TiTa2 in I4/mmm
functional: DFT (r2SCAN)
formation energy: 0.08 eV/atom

Gd3Pd5 in Cmcm
functional: DFT (r2SCAN)
formation energy: -0.87 eV/atom

NO₆Ta₃ in Cm, monoclinic
functional: DFT (r2SCAN)
formation energy: -2.81 eV/atom

B₇Mg in Imma, orthorhombic
functional: hybrid DFT (HSE06)
formation energy: -0.15 eV/atom

InAl3P4 in P-43m
functional: hybrid DFT (HSE06)
formation energy: -0.63 eV/atom

zeta-Cu₁₀Sn₃ in P6₃/m, hexagonal
functional: DFT (r2SCAN)
formation energy: 0.03 eV/atom

S₃Sb₄Sc₈ in R-3m, rhombohedral
functional: DFT (r2SCAN)
formation energy: -1.34 eV/atom

Ag₂Se₄SiSr in I-42m, tetragonal
functional: r2SCAN+rVV10
formation energy: -0.86 eV/atom

chalcopyrite MgP₂Sn
functional: r2SCAN+rVV10
formation energy: -0.41 eV/atom

Ge₂Ni in Cmce, orthorhombic
functional: DFT (r2SCAN)
formation energy: -0.09 eV/atom

Ca5MnO6 in C2/m
functional: r2SCAN+U
formation energy: -3.06 eV/atom

Ba₇Br₂O₁₅Ru₄ in R-3m, rhombohedral
functional: DFT (r2SCAN)
formation energy: -2.25 eV/atom

AgO₆TaW in Ima2, orthorhombic
functional: r2SCAN+U
formation energy: -2.23 eV/atom

SrPdF4 in I4/mcm
functional: hybrid DFT (HSE06)
formation energy: -2.77 eV/atom

BiCuTe₂ in Pnma, orthorhombic
functional: r2SCAN+rVV10
formation energy: -0.14 eV/atom
experiment: BiCuTe2 (phase not stated): formation enthalpy = -61.3 kJ/mol, or -0.159 eV/atom (298 K, EMF)

CoHPO3·H2O in Pca21
functional: r2SCAN+rVV10
formation energy: -1.43 eV/atom